Crystal & Space group & Method & Result \\
\hline
ZnGa & Cmcm & r2SCAN meta-GGA & states at the Fermi level 0.27 per eV per atom \\
SrCu6Al intermetallic & Immm & r2SCAN meta-GGA & colour CIELAB (L*) 86; colour CIELAB (a*) 3; colour CIELAB (b*) 7; colour CIELAB (C*) 8 \\